bixbyite indium sesquioxide, complex of magnesium replacing indium and titanium replacing indium, charge +1, spin 1/2, on the In site with 6 O at a mean 2.18 Å and the In site with 6 O at a mean 2.19 Å, about C1 symmetry by PBEsol on HSE06 geometries (remark: a lower, rearranged state exists) => total indium spin population 0.00 electrons, total magnesium spin population 0.00 electrons, total oxygen spin population 1.04 electrons, total titanium spin population -0.04 electrons
zinc-blende InP in F-43m, N on P's site next to P on In's site, charge +1, spin 1/2, about C3v symmetry by hybrid DFT (HSE06) (remark: this charge is never the stable one) => total indium spin population -0.03 electrons, total nitrogen spin population 0.87 electrons, total phosphorus spin population 0.15 electrons